Formula	Space group	Case	Theory	Remark	Interatomic distance from V to each of its 3 nearest C among the neighbours of V and of its original site [Å]	V–C stretching force constant for the 3 nearest C atoms among the neighbors of V and of its initial site [eV/Å²]	Interatomic distance from V to each of its 3 nearest Si among the neighbours of V and of its original site [Å]	V–Si stretching force constant for the 3 nearest Si atoms among the neighbors of V and of its initial site [eV/Å²]	Length of the 4th to 6th shortest V···Si contacts among Si atoms neighboring V or its site before relaxation [Å]	k_stretch(V–Si) for the 4th–6th closest Si to V among those adjacent to it or to its initial site [eV/Å²]
4H-silicon carbide	P6₃mc, No. 186	vanadium incorporated on the carbon sublattice, 4H structure, vanadium shifted off the quasicubic carbon site to an interstitial-like position next to the vacancy, charge state +3	DFT (PBEsol)	from a small supercell, whose images affect the defect strongly	1.99	10.4	2.27	12.7	2.50	6.8